First-principles data

When extra H atom at an interstitial site near the amorphous HfO$_2$/amorphous InGa$_3$Zn$_2$O$_8$ interface (1.9 Å into the amorphous InGa3Zn2O8 from interface 2, bonded to 1 O at charge +1, bonded to 1 In at charge -1) is calculated with HISS (remark: one site in one model; one charge is only metastable; the glass itself may hold the carrier; includes a wider rearrangement of the stack; the same calculation in HSE06 missed its lab check), the (+1/-1) charge transition level above the a-InGa$_3$Zn$_2$O$_8$ VBM is 4.36 eV.
We ran DFT-HSE06 on near-interface oxygen vacancy in a-Al$_2$O$_3$/a-InGa$_3$Zn$_2$O$_8$ (3.0 Å into the amorphous Al2O3 from interface 1, at a site bonded to 3 Al) (remark: one site in one model; a metastable level; this method missed its lab check) and found that its (+1/0) charge transition level above the a-InGa$_3$Zn$_2$O$_8$ VBM is 2.69 eV, its depth of the (+1/0) defect level below the conduction band edge of amorphous InGa$_3$Zn$_2$O$_8$ is 0.17 eV, its (+1/0) charge transition level above the a-Al$_2$O$_3$ VBM is 2.38 eV and its depth of the (+1/0) defect level below the conduction band edge of amorphous Al$_2$O$_3$ is 3.06 eV.